low-density non-crystalline InGaZnO4 (mass density 5.24 g/cm³), O atom (bonded to 3 In; to 3 In and 1 Zn without the defect; 1.99 Å from the defect) at interstitial H (charge -1; as a hydroxyl; nearest metals Zn at 2.5 Å, Ga at 2.5 Å, In at 2.6 Å, In at 2.7 Å and Zn at 3.0 Å); DFT-r2SCAN (remark: not checked against measurements; a learned potential made the glass; metals trap two of the electrons, and in HSE06 such forms are almost never as stable as charge +1; includes a lasting rearrangement of the glass; without the cell's charged background, about 0.2 eV higher per unit of positive charge; with the core hole its sign may differ); initial-state O 1s binding-energy shift (relative to its element's mean in the defect-free film): -0.41 eV; initial-state O 1s binding-energy shift (relative to the same atom without the defect): -0.22 eV